Calculated properties

We ran r2SCAN on SrIr2Al9 in P6/mmm and found that its Re εr at 633 nm wavelength is 20 and its imaginary part of the dielectric function at 633 nm is 28.
We ran r2SCAN on ordered Mg₀.₆Zn₀.₄ in P4₂/mnm and found that its Re εr at 633 nm wavelength is -32 and its imaginary part of the dielectric function at 633 nm is 23.
When Zr₈C₃ON₃ in R3̄m is calculated with r2SCAN, the Re εr at 633 nm wavelength is -6.9 and the imaginary part of the dielectric function at 633 nm is 14.
We ran r2SCAN on Ba₃Pd₂Zn₄ in C2/m and found that its Re εr at 633 nm wavelength is -6.4 and its imaginary part of the dielectric function at 633 nm is 13.
When BaPt₂Si₄ in I4/mmm is calculated with r2SCAN, the Re εr at 633 nm wavelength is -8.0 and the imaginary part of the dielectric function at 633 nm is 17.
We ran r²SCAN+rVV10 on Ba₂AgBi₂ in C2/m and found that its Re εr at 633 nm wavelength is 9.9 and its imaginary part of the dielectric function at 633 nm is 18.
When Ca₃RhIn in Fmmm is calculated with r2SCAN, the Re εr at 633 nm wavelength is -7.4 and the imaginary part of the dielectric function at 633 nm is 13.
We ran r2SCAN on LaAu3Zn2 in Cmcm and found that its Re εr at 633 nm wavelength is -5.9 and its imaginary part of the dielectric function at 633 nm is 18.
We ran r2SCAN on Zr₃TiSb₂P₂ in P3m1 and found that its Re εr at 633 nm wavelength is 5.1 and its imaginary part of the dielectric function at 633 nm is 17.
When SrPt2Cd4 in P42/mnm is calculated with r2SCAN, the Re εr at 633 nm wavelength is -9.6 and the imaginary part of the dielectric function at 633 nm is 15.
We ran r2SCAN on V₂Co₉Ni in P4/mmm and found that its Re εr at 633 nm wavelength is -9.6 and its imaginary part of the dielectric function at 633 nm is 34.
When Fr₅Pt₃N₃ in P6̄2m is calculated with r²SCAN+rVV10, the Re εr at 633 nm wavelength is 1.2 and the imaginary part of the dielectric function at 633 nm is 1.9.
We ran r2SCAN on SrAuGa₂Al in Imm2 and found that its Re εr at 633 nm wavelength is -6.8 and its imaginary part of the dielectric function at 633 nm is 23.
We ran r2SCAN on SrAuIn₄ in Pmma and found that its Re εr at 633 nm wavelength is -13 and its imaginary part of the dielectric function at 633 nm is 26.
When Nb6NiGa2 in P-62m is calculated with r2SCAN, the Re εr at 633 nm wavelength is 3.2 and the imaginary part of the dielectric function at 633 nm is 29.
When La3RhGa3Si2 in P-62m is calculated with r2SCAN, the Re εr at 633 nm wavelength is 13 and the imaginary part of the dielectric function at 633 nm is 30.
We ran r2SCAN on Nb₂Ni₃Cu in P6₃/mmc and found that its Re εr at 633 nm wavelength is -11 and its imaginary part of the dielectric function at 633 nm is 30.
When Ba₂Ag₃In₂ in Cmcm is calculated with r2SCAN, the Re εr at 633 nm wavelength is -2.5 and the imaginary part of the dielectric function at 633 nm is 18.
When LaAu₅ in P6/mmm is calculated with r2SCAN, the Re εr at 633 nm wavelength is -5.2 and the imaginary part of the dielectric function at 633 nm is 11.
When LaPt₂Ag₂ in I4/mmm is calculated with r2SCAN, the Re εr at 633 nm wavelength is 4.1 and the imaginary part of the dielectric function at 633 nm is 18.
We ran r2SCAN on ScPt6Zn5 in Cmmm and found that its Re εr at 633 nm wavelength is -0.03 and its imaginary part of the dielectric function at 633 nm is 17.
We ran r2SCAN on ScTa₄C₅ in R3̄m and found that its Re εr at 633 nm wavelength is -1.3 and its imaginary part of the dielectric function at 633 nm is 8.7.
When Ir3InB2 in Pmma is calculated with r2SCAN, the Re εr at 633 nm wavelength is 4.9 and the imaginary part of the dielectric function at 633 nm is 13.
We ran r2SCAN on LaIr₂B₂C in I4/mmm and found that its Re εr at 633 nm wavelength is 4.1 and its imaginary part of the dielectric function at 633 nm is 14.